r²SCAN run on intermetallic La3Co2Al3 [C2/m] finished: nearest-neighbour Co–Al distance = 2.44 Å, nearest-neighbour La–Co distance = 2.53 Å, first-neighbor distance r(Al–Al) = 3.23 Å, nearest-neighbour La–Al distance = 3.27 Å